With HSE06, we obtain for a (10$\bar{1}$1)-oriented surface of RhPt in R$\bar{3}$m (9.4 Å thick film) (remark: doubtful: it includes the strain energy of another functional's geometry) a surface energy σ of 2.15 J/m².